First-principles data

| Compound | Space group | Case | Theory | Remark | Lowest optical phonon at the zone centre (negative if imaginary) [cm⁻¹] |
|---|---|---|---|---|---|
| PbCaRu2O6 (lead calcium ruthenium oxide) | I-42m | - | SevenNet-0 (machine-learned potential) | - | -138.3 |
| In4Ga3As3Sb4 | Cm | - | PET-OMat-S (machine-learned potential) | - | 38.50 |
| RuNiCuAl2 | I4mm | - | MACE-MPA-0 (machine-learned potential) | - | 135.3 |
| Sc2GaAlO6 (scandium gallium aluminum oxide) | P-6m2 | - | MACE-MPA-0 (machine-learned potential) | - | 119.2 |
| Sc2PbSnO6 (scandium lead tin oxide) | P4/mmm | - | SevenNet-0 (machine-learned potential) | - | -225.6 |
| ordered W0.25Mo0.75N | C2/m | - | PET-OMat-S (machine-learned potential) | - | 83.62 |
| CuSnO2 (copper tin oxide) | P4mm | - | LDA | doubtful: it relaxed to a cell whose proportions differ from the given one's by over 8% | 160.5 |
| Si5C3 | P-43m | (001) plane strained biaxially by +3% | PBEsol | - | 241.4 |